[r2SCAN meta-GGA] tetragonal ZrO₂ (P42/nmc) with cation sites 3.12% occupied by Sr and O sites 1.56% vacant for compensation and 1.56% vacant uncompensated, stress-free, one quasi-random Zr31SrO62 cell (remark: not checked against measurements): pseudocubic short-axis length = 5.111 Å, intermediate edge length of the pseudocubic cell = 5.111 Å, longest cell edge in the pseudocubic setting = 5.214 Å
[DFT-LDA] tetragonal (P42/nmc) Hf0.75Zr0.25O2 with Si on 3.12% of the cation sites, stress-free, one quasi-random Hf23Zr8SiO64 cell (remark: not checked against measurements): pseudocubic short-axis length = 5.005 Å, intermediate edge length of the pseudocubic cell = 5.007 Å, longest cell edge in the pseudocubic setting = 5.091 Å
[DFT-LDA] antipolar orthorhombic (Pbca) HfO2 with Se on 3.12% of the anion sites, stress-free, Hf32O62Se2 cell (remark: not checked against measurements): pseudocubic short-axis length = 4.995 Å, intermediate edge length of the pseudocubic cell = 5.028 Å, longest cell edge in the pseudocubic setting = 5.219 Å
[DFT-LDA] Pca2₁ ZrO₂ with 3.12% Zn on cation sites, compensated by vacancies on 1.56% of O sites, clamped to the polar phase's (001) plane at -2% biaxial strain, in its own lowest orientation, one quasi-random Zr31ZnO63 cell (remark: not checked against measurements): pseudocubic short-axis length = 4.913 Å, intermediate edge length of the pseudocubic cell = 5.101 Å, longest cell edge in the pseudocubic setting = 5.230 Å
[DFT (PBEsol)] Sr-W co-doped m-HfO₂ (P21/c), 3.12 cat% Sr and 3.12 cat% W, stress-free, one quasi-random Hf30SrWO64 cell (remark: not checked against measurements): pseudocubic short-axis length = 5.111 Å, intermediate edge length of the pseudocubic cell = 5.189 Å, longest cell edge in the pseudocubic setting = 5.272 Å
[r2SCAN meta-GGA] polar orthorhombic (Pca21) Hf0.5Zr0.5O2 with Er on 6.25% of the cation sites and compensating vacancies on 1.56% of the O sites, clamped to the polar phase's (001) plane at 0% biaxial strain, in its own lowest orientation, one quasi-random Hf15Zr15Er2O63 cell (remark: not checked against measurements): pseudocubic short-axis length = 5.065 Å, intermediate edge length of the pseudocubic cell = 5.105 Å, longest cell edge in the pseudocubic setting = 5.277 Å
[r2SCAN+rVV10] antipolar orthorhombic (Pbca) HfO2 with Sc on 6.25% of the cation sites and compensating vacancies on 1.56% of the O sites, clamped to the polar phase's (001) plane at 0% biaxial strain, in its own lowest orientation, one quasi-random Hf30Sc2O63 cell (remark: not checked against measurements): pseudocubic short-axis length = 5.019 Å, intermediate edge length of the pseudocubic cell = 5.048 Å, longest cell edge in the pseudocubic setting = 5.224 Å
[r2SCAN+rVV10] ZrO₂ in the antipolar Pbca structure, dual-substituted on the cation sublattice with 3.12% Mg and 3.12% W, stress-free, one quasi-random Zr30MgWO64 cell (remark: not checked against measurements): pseudocubic short-axis length = 5.023 Å, intermediate edge length of the pseudocubic cell = 5.077 Å, longest cell edge in the pseudocubic setting = 5.248 Å
[r2SCAN meta-GGA] polar orthorhombic (Pca21) HfO₂ with Ce on 12.5% of the cation sites, clamped to the polar phase's (001) plane at 0% biaxial strain, in its own lowest orientation, one quasi-random Hf28Ce4O64 cell (remark: not checked against measurements): pseudocubic short-axis length = 5.085 Å, intermediate edge length of the pseudocubic cell = 5.121 Å, longest cell edge in the pseudocubic setting = 5.289 Å
[DFT (PBEsol)] Tm-doped tetragonal (P42/nmc) Hf₀.₅Zr₀.₅O₂ with Tm on 6.25% of cation sites and compensating vacancies on 1.56% of O sites, stress-free, one quasi-random Hf15Zr15Tm2O63 cell (remark: not checked against measurements): pseudocubic short-axis length = 5.070 Å, intermediate edge length of the pseudocubic cell = 5.077 Å, longest cell edge in the pseudocubic setting = 5.151 Å
[HSE06 hybrid DFT] Y/Mo co-doped tetragonal HfO₂ (P42/nmc) with 12.5% Y and 6.25% Mo on the cation sites, stress-free, one quasi-random Hf26Y4Mo2O64 cell (remark: not checked against measurements; the tetragonal cell is distorted, and is tetragonal only on average): pseudocubic short-axis length = 5.092 Å, intermediate edge length of the pseudocubic cell = 5.116 Å, longest cell edge in the pseudocubic setting = 5.206 Å
[DFT-LDA] polar orthorhombic (Pca21) HfO₂ with Ti on 12.5% of the cation sites, clamped to the polar phase's (111) plane at 0% biaxial strain, in its own lowest orientation, one quasi-random Hf28Ti4O64 cell (remark: not checked against measurements): pseudocubic short-axis length = 4.933 Å, intermediate edge length of the pseudocubic cell = 4.966 Å, longest cell edge in the pseudocubic setting = 5.159 Å
[r2SCAN meta-GGA] tetragonal (P42/nmc) Hf0.5Zr0.5O2 with Sn on 6.25% of the cation sites, clamped to the polar phase's (111) plane at -2% biaxial strain, in its own lowest orientation, one quasi-random Hf15Zr15Sn2O64 cell (remark: not checked against measurements; the tetragonal cell is distorted, and is tetragonal only on average): pseudocubic short-axis length = 5.119 Å, intermediate edge length of the pseudocubic cell = 5.123 Å, longest cell edge in the pseudocubic setting = 5.307 Å
[DFT-LDA] vacancy-compensated Gd-doped ZrO₂ in the antipolar Pbca structure, 12.5% Gd on cation sites, 3.12% V_O on O sites, clamped to the polar phase's (111) plane at 0% biaxial strain, in its own lowest orientation, one quasi-random Zr28Gd4O62 cell (remark: not checked against measurements): pseudocubic short-axis length = 5.055 Å, intermediate edge length of the pseudocubic cell = 5.115 Å, longest cell edge in the pseudocubic setting = 5.195 Å
[DFT-LDA] Mg/Mo co-doped tetragonal HfO₂ (P42/nmc) with 3.12% Mg and 3.12% Mo on the cation sites, stress-free, one quasi-random Hf30MgMoO64 cell (remark: not checked against measurements): pseudocubic short-axis length = 5.006 Å, intermediate edge length of the pseudocubic cell = 5.007 Å, longest cell edge in the pseudocubic setting = 5.109 Å
[r2SCAN+rVV10] Ba-Nb co-doped Pbcn ZrO₂ (6.25 cat.% Ba, 12.5 cat.% Nb), stress-free, one quasi-random Zr26Nb4Ba2O64 cell (remark: not checked against measurements): pseudocubic short-axis length = 5.023 Å, intermediate edge length of the pseudocubic cell = 5.212 Å, longest cell edge in the pseudocubic setting = 5.612 Å